Within TASK on r²SCAN geometries, Si (Fd-3m) with Al on 0.463% of the Si sites (2.3×10²⁰ cm⁻³) (periodic array of neutral dopants, at the undoped r2SCAN lattice, no spin-orbit coupling) (remark: not checked against measurements) is found to have a ΔE_V on doping (host-core aligned) of 0.053 eV, a spectral weight P_Km(k) of the valence band edge state of 95 %, an Al character of the VBM of 1.4 %, an energy shift of the bottom of the conduction band on doping, with the cores of the host atoms lined up of 0.017 eV, a conduction-band-edge spectral weight after doping of 99 % and an Al contribution to the conduction band minimum of 0.3 %.
Within HSE06 on r²SCAN geometries, InGaZnO4 in the R3m structure with 25% Si occupancy of the In positions (dopant density 3.1×10²¹ cm⁻³) (non-SOC calculation, crystal with distinct Ga and Zn layers, ordered array of charge-neutral dopants, undoped lattice constants from r2SCAN) (remark: not checked against measurements) is found to have a ΔE_V on doping (host-core aligned) of 0.117 eV, a spectral weight P_Km(k) of the valence band edge state of 92 %, a Si character of the VBM of 0.0 %, an energy shift of the bottom of the conduction band on doping, with the cores of the host atoms lined up of -0.458 eV, a conduction-band-edge spectral weight after doping of 94 % and a Si contribution to the conduction band minimum of 3.9 %.
SiGe (F-43m) with B on 0.926% of the Ge sites (2.2×10²⁰ cm⁻³) (ordered alloy, periodic array of neutral dopants, at the undoped r2SCAN lattice, no spin-orbit coupling) was studied in LAK on r²SCAN geometries (remark: not checked against measurements), where its ΔE_V on doping (host-core aligned) equals 0.024 eV, its spectral weight P_Km(k) of the valence band edge state equals 100 %, its B character of the VBM equals 0.6 %, its energy shift of the bottom of the conduction band on doping, with the cores of the host atoms lined up equals 0.015 eV, its conduction-band-edge spectral weight after doping equals 100 % and its B contribution to the conduction band minimum equals 0.1 %.
N-doped Ge (Fd-3m, 8.1×10²⁰ cm⁻³, 1.85 at.% substitutional N) (periodically repeated neutral dopants, lattice constants fixed at the undoped r2SCAN values, no SOC, L-point conduction band edge) was studied in TASK on r²SCAN geometries (remark: not checked against measurements), where its ΔE_V on doping (host-core aligned) equals -0.075 eV, its spectral weight P_Km(k) of the valence band edge state equals 92 % and its N character of the VBM equals 1.7 %.
InGaZnO4 in the R3m structure with 11.1% W occupancy of the Zn positions (dopant density 1.4×10²¹ cm⁻³) (layered Ga/Zn ordering, periodically repeated neutral impurities of C_s symmetry, r2SCAN lattice of the pure host crystal, spin-orbit coupling not included) was studied in LAK on r²SCAN geometries (remark: not checked against measurements), where its ΔE_V on doping (host-core aligned) equals -0.212 eV, its spectral weight P_Km(k) of the valence band edge state equals 61 %, its W character of the VBM equals 0.4 %, its valence band edge spin splitting (minority minus majority) equals 0.006 eV, its energy shift of the bottom of the conduction band on doping, with the cores of the host atoms lined up equals -0.060 eV and its conduction-band-edge spectral weight after doping equals 99 %.
In2O3 (Ia-3) doped with hafnium to 9.5×10²⁰ cm⁻³ (3.12% of the indium sites) (uncharged dopants in a regular array, each next to 6 oxygen atoms, r2SCAN lattice as before doping, point symmetry 2 at the dopant, SOC ignored) was studied in LAK on r²SCAN geometries (remark: not checked against measurements; another form is close in energy, and other methods may prefer it), where its ΔE_V on doping (host-core aligned) equals -0.048 eV, its spectral weight P_Km(k) of the valence band edge state equals 94 %, its Hf character of the VBM equals 0.1 %, its energy shift of the bottom of the conduction band on doping, with the cores of the host atoms lined up equals 0.037 eV, its conduction-band-edge spectral weight after doping equals 99 % and its Hf contribution to the conduction band minimum equals 0.8 %.
Within LAK on r²SCAN geometries, Br-doped β-Ga2O3 (C2/m, 2.78% of O sites substituted, 1.6×10²¹ cm⁻³) (periodic array of neutral dopants, site beside 3 Ga (1 of them tetrahedral), at the undoped r2SCAN lattice, no spin-orbit coupling) (remark: not checked against measurements; forms that distort the whole host were lower) is found to have a ΔE_V on doping (host-core aligned) of 0.077 eV, a spectral weight P_Km(k) of the valence band edge state of 79 %, a Br character of the VBM of 10 %, an energy shift of the bottom of the conduction band on doping, with the cores of the host atoms lined up of 0.010 eV, a conduction-band-edge spectral weight after doping of 96 % and a Br contribution to the conduction band minimum of 1.1 %.
Within r2SCAN, SiGe (F-43m) with 6.25% of the Si atoms replaced by C (1.5×10²¹ cm⁻³) (ordered alloy, neutral dopants in a periodic supercell, undoped r2SCAN lattice parameters, without SOC) (remark: not checked against measurements) is found to have a ΔE_V on doping (host-core aligned) of -0.014 eV, a spectral weight P_Km(k) of the valence band edge state of 94 %, a C character of the VBM of 3.0 %, an energy shift of the bottom of the conduction band on doping, with the cores of the host atoms lined up of 0.001 eV, a conduction-band-edge spectral weight after doping of 94 % and a C contribution to the conduction band minimum of 3.9 %.
β-Ga2O3 (C2/m) with Ti on 8.33% of the Ga sites (3.2×10²¹ cm⁻³) (periodic array of neutral dopants, site beside 6 O, at the undoped r2SCAN lattice, no spin-orbit coupling) was studied in LAK on r²SCAN geometries (remark: not checked against measurements), where its ΔE_V on doping (host-core aligned) equals -0.040 eV, its spectral weight P_Km(k) of the valence band edge state equals 98 %, its Ti character of the VBM equals 0.2 % and its valence band edge spin splitting (minority minus majority) equals -0.002 eV.
Si3Ge in the P-4m2 structure with 6.25% substitution of Ge by Sn (7.5×10²⁰ cm⁻³) (ordered alloy, neutral dopants in a periodic supercell, undoped r2SCAN lattice parameters, without SOC) was studied in LAK on r²SCAN geometries (remark: not checked against measurements), where its ΔE_V on doping (host-core aligned) equals 0.028 eV, its spectral weight P_Km(k) of the valence band edge state equals 99 %, its Sn character of the VBM equals 3.7 %, its energy shift of the bottom of the conduction band on doping, with the cores of the host atoms lined up equals -0.004 eV, its conduction-band-edge spectral weight after doping equals 99 % and its Sn contribution to the conduction band minimum equals 3.1 %.
hexagonal SiC (4H, P6₃mc) with 3.0×10²¹ Ge atoms/cm³ occupying 6.25% of the Si positions (r2SCAN cell dimensions of the dopant-free crystal, periodic neutral dopants, h site 4-fold coordinated by C, local point group 3m, spin-orbit effects excluded) was studied in HSE06 on r²SCAN geometries (remark: not checked against measurements; another form is close in energy, and other methods may prefer it), where its ΔE_V on doping (host-core aligned) equals 0.030 eV, its spectral weight P_Km(k) of the valence band edge state equals 97 %, its Ge character of the VBM equals 3.4 %, its energy shift of the bottom of the conduction band on doping, with the cores of the host atoms lined up equals 0.064 eV, its conduction-band-edge spectral weight after doping equals 98 % and its Ge contribution to the conduction band minimum equals 2.6 %.
tantalum-doped SnO2 (P42/mnm) with [Ta_Sn] = 8.6×10²⁰ cm⁻³ (3.12% of that sublattice) (regularly spaced neutral dopants, constrained to the pristine r2SCAN cell, no SO coupling) was studied in TASK on r²SCAN geometries (remark: not checked against measurements), where its ΔE_V on doping (host-core aligned) equals -0.036 eV, its spectral weight P_Km(k) of the valence band edge state equals 98 %, its Ta character of the VBM equals 0.0 %, its energy shift of the bottom of the conduction band on doping, with the cores of the host atoms lined up equals 0.039 eV, its conduction-band-edge spectral weight after doping equals 98 % and its Ta contribution to the conduction band minimum equals 0.9 %.
Within LAK on r²SCAN geometries, Cl-doped β-Ga2O3 (C2/m, 5.56% of O sites substituted, 3.2×10²¹ cm⁻³) (periodic array of neutral dopants, site beside 3 Ga (1 of them tetrahedral), at the undoped r2SCAN lattice, no spin-orbit coupling) (remark: not checked against measurements) is found to have a ΔE_V on doping (host-core aligned) of -0.004 eV, a spectral weight P_Km(k) of the valence band edge state of 88 %, a Cl character of the VBM of 5.9 %, an energy shift of the bottom of the conduction band on doping, with the cores of the host atoms lined up of 0.005 eV, a conduction-band-edge spectral weight after doping of 94 % and a Cl contribution to the conduction band minimum of 2.0 %.
InP (F-43m) with C on 3.7% of the P sites (7.3×10²⁰ cm⁻³) (periodic array of neutral dopants, at the undoped r2SCAN+rVV10 lattice, no spin-orbit coupling) was studied in TASK on r²SCAN geometries (remark: not checked against measurements), where its ΔE_V on doping (host-core aligned) equals 0.056 eV, its spectral weight P_Km(k) of the valence band edge state equals 98 %, its C character of the VBM equals 3.4 %, its energy shift of the bottom of the conduction band on doping, with the cores of the host atoms lined up equals -0.165 eV, its conduction-band-edge spectral weight after doping equals 84 % and its C contribution to the conduction band minimum equals 5.9 %.
Sc-substituted R3m InGaZnO4 (In-site fraction 6.25%, dopant density 7.7×10²⁰ cm⁻³) (non-SOC calculation, crystal with distinct Ga and Zn layers, ordered array of charge-neutral dopants, undoped lattice constants from r2SCAN) was studied in LAK on r²SCAN geometries (remark: not checked against measurements), where its ΔE_V on doping (host-core aligned) equals -0.001 eV, its spectral weight P_Km(k) of the valence band edge state equals 100 %, its Sc character of the VBM equals 0.0 %, its energy shift of the bottom of the conduction band on doping, with the cores of the host atoms lined up equals 0.068 eV, its conduction-band-edge spectral weight after doping equals 99 % and its Sc contribution to the conduction band minimum equals 0.5 %.
B-doped β-Ga2O3 (C2/m, 8.33% of Ga sites substituted, 3.2×10²¹ cm⁻³) (ordered array of neutral impurities, 4 nearest-neighbor O, pure host's r2SCAN lattice, spin-orbit coupling neglected) was studied in TASK on r²SCAN geometries (remark: not checked against measurements), where its ΔE_V on doping (host-core aligned) equals -0.017 eV, its spectral weight P_Km(k) of the valence band edge state equals 59 %, its B character of the VBM equals 0.0 %, its energy shift of the bottom of the conduction band on doping, with the cores of the host atoms lined up equals 0.156 eV, its conduction-band-edge spectral weight after doping equals 93 % and its B contribution to the conduction band minimum equals 1.0 %.
Within LAK on r²SCAN geometries, InGaZnO4 in the R3m structure with 11.1% Lu occupancy of the In positions (dopant density 1.4×10²¹ cm⁻³) (non-SOC calculation, crystal with distinct Ga and Zn layers, ordered array of charge-neutral dopants, undoped lattice constants from r2SCAN) (remark: not checked against measurements) is found to have a ΔE_V on doping (host-core aligned) of -0.007 eV, a spectral weight P_Km(k) of the valence band edge state of 99 %, a Lu character of the VBM of 0.1 %, an energy shift of the bottom of the conduction band on doping, with the cores of the host atoms lined up of 0.118 eV, a conduction-band-edge spectral weight after doping of 98 % and a Lu contribution to the conduction band minimum of 1.3 %.
2H-MoSe2:As (P63/mmc, [As] = 5.0×10²⁰ cm⁻³, 1.56% of Se sites) (layered crystal in bulk form, neutral dopant superlattice, r2SCAN+rVV10 cell parameters of the undoped host, SOC excluded) was studied in TASK on r²SCAN+rVV10 geometries (remark: not checked against measurements), where its ΔE_V on doping (host-core aligned) equals 0.063 eV, its spectral weight P_Km(k) of the valence band edge state equals 96 %, its As character of the VBM equals 2.0 %, its energy shift of the bottom of the conduction band on doping, with the cores of the host atoms lined up equals 0.018 eV, its conduction-band-edge spectral weight after doping equals 98 % and its As contribution to the conduction band minimum equals 0.2 %.
Within r2SCAN, Te-doped Ge (Fd-3m, 2.0×10²⁰ cm⁻³, 0.463 at.% substitutional Te) (periodically repeated neutral dopants, lattice constants fixed at the undoped r2SCAN values, no SOC, L-point conduction band edge) (remark: not checked against measurements; its carriers are neither clearly free nor bound) is found to have a ΔE_V on doping (host-core aligned) of -0.031 eV, a spectral weight P_Km(k) of the valence band edge state of 99 %, a Te character of the VBM of 0.6 %, a valence band edge spin splitting (minority minus majority) of 0.000 eV, an energy shift of the bottom of the conduction band on doping, with the cores of the host atoms lined up of -0.052 eV and a conduction-band-edge spectral weight after doping of 95 %.
SnO2 (P42/mnm) with Ce on 4.17% of the Sn sites (1.1×10²¹ cm⁻³) (periodic array of neutral dopants, at the undoped r2SCAN lattice, no spin-orbit coupling) was studied in TASK on r²SCAN geometries (remark: not checked against measurements), where its ΔE_V on doping (host-core aligned) equals -0.011 eV, its spectral weight P_Km(k) of the valence band edge state equals 98 %, its Ce character of the VBM equals 0.0 %, its energy shift of the bottom of the conduction band on doping, with the cores of the host atoms lined up equals 0.251 eV, its conduction-band-edge spectral weight after doping equals 90 % and its Ce contribution to the conduction band minimum equals 0.3 %.
Within HSE06 on r²SCAN geometries, Si3Ge (P-4m2) with N on 6.25% of the Ge sites (7.5×10²⁰ cm⁻³) (ordered alloy, periodic array of neutral dopants, at the undoped r2SCAN lattice, site symmetry m, no spin-orbit coupling) (remark: not checked against measurements; another form is close in energy, and other methods may prefer it) is found to have a ΔE_V on doping (host-core aligned) of -0.053 eV, a spectral weight P_Km(k) of the valence band edge state of 87 %, a N character of the VBM of 1.9 %, a valence band edge spin splitting (minority minus majority) of -0.023 eV, an energy shift of the bottom of the conduction band on doping, with the cores of the host atoms lined up of -0.013 eV and a conduction-band-edge spectral weight after doping of 69 %.
4H-SiC (space group P6₃mc) with 0.781% of the Si atoms replaced by Sn (3.8×10²⁰ cm⁻³) (r2SCAN cell dimensions of the dopant-free crystal, periodic neutral dopants, h site 4-fold coordinated by C, local point group 3m, spin-orbit effects excluded) was studied in LAK on r²SCAN geometries (remark: not checked against measurements; another form is close in energy, and other methods may prefer it), where its ΔE_V on doping (host-core aligned) equals 0.005 eV, its spectral weight P_Km(k) of the valence band edge state equals 98 %, its Sn character of the VBM equals 1.1 %, its energy shift of the bottom of the conduction band on doping, with the cores of the host atoms lined up equals 0.001 eV, its conduction-band-edge spectral weight after doping equals 99 % and its Sn contribution to the conduction band minimum equals 0.8 %.
Within LAK on r²SCAN geometries, GaN (P63mc) with Be on 6.25% of the Ga sites (2.7×10²¹ cm⁻³) (periodic array of neutral dopants, at the undoped r2SCAN lattice, no spin-orbit coupling) (remark: not checked against measurements) is found to have a ΔE_V on doping (host-core aligned) of 0.149 eV, a spectral weight P_Km(k) of the valence band edge state of 92 %, a Be character of the VBM of 0.9 %, an energy shift of the bottom of the conduction band on doping, with the cores of the host atoms lined up of 0.172 eV, a conduction-band-edge spectral weight after doping of 99 % and a Be contribution to the conduction band minimum of 0.9 %.
Within r2SCAN, ZnO (P63mc) with Ta on 2.78% of the Zn sites (1.2×10²¹ cm⁻³) (periodic array of neutral dopants, at the undoped r2SCAN lattice, site symmetry 3m, no spin-orbit coupling) (remark: not checked against measurements; its carriers are neither clearly free nor bound) is found to have a ΔE_V on doping (host-core aligned) of -0.033 eV, a spectral weight P_Km(k) of the valence band edge state of 77 % and a Ta character of the VBM of 0.1 %.
Within r2SCAN, hexagonal SiC (4H, P6₃mc) with 1.3×10²¹ N atoms/cm³ occupying 2.78% of the C positions (r2SCAN cell dimensions of the dopant-free crystal, periodic neutral dopants, h site 4-fold coordinated by Si, local point group 3m, spin-orbit effects excluded) (remark: not checked against measurements; another form is close in energy, and other methods may prefer it) is found to have a ΔE_V on doping (host-core aligned) of -0.055 eV, a spectral weight P_Km(k) of the valence band edge state of 95 %, a N character of the VBM of 0.7 %, an energy shift of the bottom of the conduction band on doping, with the cores of the host atoms lined up of -0.038 eV, a conduction-band-edge spectral weight after doping of 100 % and a N contribution to the conduction band minimum of 1.0 %.
Mg-substituted R3m InGaZnO4 (Zn-site fraction 6.25%, dopant density 7.7×10²⁰ cm⁻³) (non-SOC calculation, crystal with distinct Ga and Zn layers, ordered array of charge-neutral dopants, undoped lattice constants from r2SCAN) was studied in TASK on r²SCAN geometries (remark: not checked against measurements), where its ΔE_V on doping (host-core aligned) equals -0.038 eV, its spectral weight P_Km(k) of the valence band edge state equals 95 %, its Mg character of the VBM equals 0.1 %, its energy shift of the bottom of the conduction band on doping, with the cores of the host atoms lined up equals 0.022 eV, its conduction-band-edge spectral weight after doping equals 100 % and its Mg contribution to the conduction band minimum equals 0.2 %.
Within HSE06 on r²SCAN geometries, InGaZnO4 in the R3m structure with 25% Lu occupancy of the In positions (dopant density 3.1×10²¹ cm⁻³) (non-SOC calculation, crystal with distinct Ga and Zn layers, ordered array of charge-neutral dopants, undoped lattice constants from r2SCAN) (remark: not checked against measurements) is found to have a ΔE_V on doping (host-core aligned) of -0.020 eV, a spectral weight P_Km(k) of the valence band edge state of 99 %, a Lu character of the VBM of 0.3 %, an energy shift of the bottom of the conduction band on doping, with the cores of the host atoms lined up of 0.266 eV, a conduction-band-edge spectral weight after doping of 96 % and a Lu contribution to the conduction band minimum of 2.7 %.
Within r2SCAN, F-43m GaAs containing 3.4×10²⁰ cm⁻³ of Ge_Ga defects (1.56% of Ga sites) (regularly spaced neutral dopants, constrained to the pristine r2SCAN cell, no SO coupling) (remark: not checked against measurements) is found to have a ΔE_V on doping (host-core aligned) of -0.021 eV, a spectral weight P_Km(k) of the valence band edge state of 100 %, a Ge character of the VBM of 0.2 %, an energy shift of the bottom of the conduction band on doping, with the cores of the host atoms lined up of -0.137 eV, a conduction-band-edge spectral weight after doping of 72 % and a Ge contribution to the conduction band minimum of 7.7 %.
InGaZnO4 in the R3m structure with 11.1% Al occupancy of the In positions (dopant density 1.4×10²¹ cm⁻³) (non-SOC calculation, crystal with distinct Ga and Zn layers, ordered array of charge-neutral dopants, undoped lattice constants from r2SCAN) was studied in TASK on r²SCAN geometries (remark: not checked against measurements), where its ΔE_V on doping (host-core aligned) equals 0.014 eV, its spectral weight P_Km(k) of the valence band edge state equals 98 %, its Al character of the VBM equals 0.0 %, its energy shift of the bottom of the conduction band on doping, with the cores of the host atoms lined up equals 0.027 eV, its conduction-band-edge spectral weight after doping equals 100 % and its Al contribution to the conduction band minimum equals 0.8 %.
ZnO (space group P63mc) with 2.08% Nb occupancy of the Zn sites (8.8×10²⁰ Nb atoms per cm³) (periodic array of neutral dopants, at the undoped r2SCAN lattice, site symmetry m, no spin-orbit coupling) was studied in TASK on r²SCAN geometries (remark: not checked against measurements; another form is close in energy, and other methods may prefer it; dopant states pin the Fermi level, so the carrier count is an estimate), where its ΔE_V on doping (host-core aligned) equals -0.022 eV, its spectral weight P_Km(k) of the valence band edge state equals 88 %, its Nb character of the VBM equals 0.1 %, its valence band edge spin splitting (minority minus majority) equals 0.002 eV, its energy shift of the bottom of the conduction band on doping, with the cores of the host atoms lined up equals -0.063 eV and its conduction-band-edge spectral weight after doping equals 98 %.
Within HSE06 on r²SCAN geometries, 4H-SiC (P63mc) with P on 6.25% of the C sites (3.0×10²¹ cm⁻³) (periodic array of neutral dopants, site beside 4 Si (hexagonal), at the undoped r2SCAN lattice, site symmetry 3m, no spin-orbit coupling) (remark: not checked against measurements; another form is close in energy, and other methods may prefer it; its carriers are neither clearly free nor bound) is found to have a ΔE_V on doping (host-core aligned) of 0.356 eV, a spectral weight P_Km(k) of the valence band edge state of 62 % and a P character of the VBM of 28 %.
Within TASK on r²SCAN geometries, Mo-doped β-Ga2O3 (C2/m, 8.33% of Ga sites substituted, 3.2×10²¹ cm⁻³) (ordered array of neutral impurities, 6 nearest-neighbor O, pure host's r2SCAN lattice, spin-orbit coupling neglected) (remark: not checked against measurements) is found to have a ΔE_V on doping (host-core aligned) of -0.077 eV, a spectral weight P_Km(k) of the valence band edge state of 96 %, a Mo character of the VBM of 0.3 %, a valence band edge spin splitting (minority minus majority) of 0.026 eV, an energy shift of the bottom of the conduction band on doping, with the cores of the host atoms lined up of 0.238 eV and a conduction-band-edge spectral weight after doping of 93 %.